Formula; Symmetry; System; Functional; ¹⁴N A-tensor eigenvalue of smallest magnitude [MHz]; ¹⁴N HFC principal value Aii (second largest in magnitude) [MHz]; Largest-magnitude principal value of the ¹⁴N hyperfine tensor [MHz]; Core-polarization contribution to the ¹⁴N isotropic hyperfine coupling constant [MHz]
aluminium nitride; -; aluminum-site gallium complexed with an aluminum-site vacancy, charge 0, spin 3/2, about Cs symmetry, nucleus: N with 3 Al at 1.86 Å, 3.37 Å from the atom with the most spin; HSE06; 1.40; 1.43; 28.0; -9.01
wurtzite GaN; P63mc; Cd on Ga's site next to In on Ga's site, charge +1, spin 1, about C1 symmetry, nucleus: N with 3 Ga at 1.94 to 1.96 Å and 1 Cd at 2.19 Å, with the most spin; HSE06; -1.29; -3.22; 28.1; -11.4
alpha-aluminium oxide; -; aluminum-site hafnium complexed with oxygen-site nitrogen, charge -1, spin 1/2, about C1 symmetry, nucleus: N with 3 Al at 1.82 to 1.92 Å and 1 Hf at 2.05 Å, part of the defect, 2.05 Å from the atom with the most spin; HSE06; -0.40; -1.22; -1.46; 0.54
hexagonal boron nitride; -; boron-site silicon complexed with a boron-site vacancy, at the measured lattice, charge -1, spin 1/2, about C1 symmetry, nucleus: N with 2 B at 1.42 to 1.58 Å and 1 Si at 1.64 Å, part of the defect, 2.81 Å from the atom with the most spin; HSE06; 0.38; -1.03; -1.13; -0.26
monoclinic hafnium dioxide; -; hafnium-site magnesium complexed with oxygen-site nitrogen, charge 0, spin 1/2, on the O site with 3 Hf at a mean 2.08 Å, about C1 symmetry, nucleus: N with 1 O at 1.37 Å, 2 Hf at 2.21 to 2.24 Å and 1 Mg at 2.37 Å, part of the defect and with the most spin; HSE06; -5.20; -7.55; 104; -36.6